First-principles data

compound & case & method & remark & E$_{CBM}$ − ε(+1/-1) for the lowest-energy site at each q (hydride only at q = -1) [eV] & energy of the conduction band minimum relative to the (+1/-1) transition level, between each charge state's most favourable site [eV] \\
\hline
H interstitial in amorphous In-Hf-O (In:Hf = 5:1) & 155-atom cell, configuration 5 & HSE06 (relaxed in HSE06) & a learned potential made the glass; not checked against measurements; the RPA puts such levels lower in energy & -0.82 & -0.59 \\